DFT results

We ran r2SCAN on hexagonal AuSc4C2P [P-6m2, hexagonal] and found that its electrons per atom (filled shells, Sc 3d) is 1.7, its electrons per atom (filled shells, Au 5d) is 9.7, its band centre from the Fermi level (filled shells, Au 5d) is -5.03 eV, its electrons per atom (filled shells, C 2p) is 3.5, its band centre from the Fermi level (filled shells, C 2p) is -2.04 eV and its electrons per atom (filled shells, P 3p) is 4.0.
When Cr2TaTe6 [C2/m] is calculated with r2SCAN+rVV10, the mean Bader basin volume (Cr) is 11.8 Å³, the mean Bader basin volume (Ta) is 15.6 Å³ and the mean Bader basin volume (Te) is 34.8 Å³.
When Tl2CdUS4 [P2/m] is calculated with r2SCAN+rVV10, the energy above hull is 25 meV/atom, the cohesive energy is 4.08 eV/atom, the density is 7.30 g/cm³ and the formation energy with spin-orbit coupling is -0.999 eV/atom.
When MoFeP [P21/m] is calculated with r2SCAN, the formation energy is -0.43 eV per atom.
We ran r2SCAN on tetragonal NiTbBC [P4/nmm, tetragonal] (remark: 4f levels left out) and found that its theoretical band gap is 0.00 eV.
When TlPaF6 [R-3m] is calculated with r2SCAN, the mean Bader basin volume (Tl) is 29.7 Å³, the mean Bader basin volume (Pa) is 15.9 Å³ and the mean Bader basin volume (F) is 17.3 Å³.
We ran r2SCAN on LaFeCo3B [P6/mmm] and found that its unscreened plasma energy of free electrons is 3.14 eV, its least unscreened plasma energy over polarisations is 2.39 eV, its lowest plasmon is 11.83 eV, its sunlight absorbed by an opaque piece is 42 %, its daylight through a 10 nm film is 18 % and its width of hyperbolic range is 0.00 eV.
When orthorhombic Mo4W3V [Pmmm, orthorhombic] is calculated with r2SCAN, the interband ε2 (0.5 eV) is 23, the interband ε2 (0.75 eV) is 22, the interband ε2 (1 eV) is 31, the interband ε2 (1.25 eV) is 33, the interband ε2 (1.5 eV) is 31 and the interband ε2 (2 eV) is 25.